Simulation summary

Dy1 Ge1 Ti1 [P4/nmm] was studied in DFT (r2SCAN), where its site-projected moment m(Dy), neglecting 4f moments equals -0.16 μB and its site-projected moment m(Ti), neglecting 4f moments equals 0.74 μB.
hcp Dy [P63/mmc] was studied in DFT (r2SCAN), where its site-projected moment m(Dy), neglecting 4f moments equals 0.35 μB.
Ba1 O6 Pu1 Tb1 [P-31c] was studied in DFT (r2SCAN), where its site-projected moment m(Pu), neglecting 4f moments equals 1.16 μB and its site-projected moment m(O), neglecting 4f moments equals -0.06 μB.
Within DFT (r2SCAN), Nd1 Sc1 Si1 [I4/mmm] is found to have a site-projected moment m(Nd), neglecting 4f moments of 0.25 μB, a site-projected moment m(Sc), neglecting 4f moments of 0.23 μB and a site-projected moment m(Si), neglecting 4f moments of -0.05 μB.
TmNiO3 [Pnma] was studied in r²SCAN+U, where its site-projected moment m(Ni), neglecting 4f moments equals 1.13 μB.
Within r²SCAN+U, perovskite NdMnO3 is found to have a site-projected moment m(Mn), neglecting 4f moments of 3.36 μB.
Within r²SCAN+U, Tb3Fe5O12 [Ia-3d] is found to have a site-projected moment m(O), neglecting 4f moments of 0.07 μB.
MgCu4Sn-type PrMgNi4 was studied in DFT (r2SCAN), where its site-projected moment m(Pr), neglecting 4f moments equals -0.04 μB and its site-projected moment m(Ni), neglecting 4f moments equals 0.23 μB.